DFT results

With PBE, we obtain for TaSiC2 (P-4m2) a formation energy of 0.20 eV/atom.
Calculations on Lu2RuFeSi2 (P-4m2, #115) with LDA (remark: doubtful: it includes the strain energy of another functional's geometry) yield a formation energy of -0.75 eV/atom.
With PBE, we obtain for SnReSe4 (P-3m1, #164) (remark: doubtful: it includes the strain energy of another functional's geometry) a formation energy of 0.02 eV/atom.
With PW91, we obtain for SrLaNiO4 (Cmcm, #63) a formation energy of -2.51 eV/atom.
Measurements on SrO (rock salt, Fm-3m) find a formation enthalpy of -141 kcal/mol. With MACE-MPA-0 (machine-learned potential), we obtain for zinc-blende SrO a formation energy of -2.72 eV/atom.
Calculations on YCr2B6 (Immm, #71) with PBEsol yield a formation energy of -0.62 eV/atom.
Calculations on Co3Pd (P-6m2) with SevenNet-0 (machine-learned potential) yield a formation energy of 0.06 eV/atom.
Calculations on Hf2GeSiO8 (Cmm2, #35) with LAK (remark: doubtful: it includes the strain energy of another functional's geometry) yield a formation energy of -3.03 eV/atom.
Calculations on Er4RhNi6P6 (Im-3m, #229) with PBE yield a formation energy of -0.96 eV/atom.
With PET-OMat-S (machine-learned potential), we obtain for PbZnSSe (P3m1) a formation energy of -0.52 eV/atom.
Calculations on Al4P2AsSb (Pmm2, #25) with LDA yield a formation energy of -0.45 eV/atom.
With r²SCAN, we obtain for RuCo (Pm-3m) (remark: doubtful) a formation energy of 0.19 eV/atom.
With PBEsol, we obtain for Cr2Tl (I4/mmm, #139) a formation energy of 0.56 eV/atom.
With MACE-MPA-0+D3(BJ) (machine-learned potential), we obtain for SrMgFeH6 (F-43m, #216) a formation energy of -0.47 eV/atom.
With rev-vdW-DF2, we obtain for CsRbPdBr5F (Imm2) a formation energy of -1.42 eV/atom.
Calculations on TaNbBi2 (Cm) with WC yield a formation energy of 0.46 eV/atom.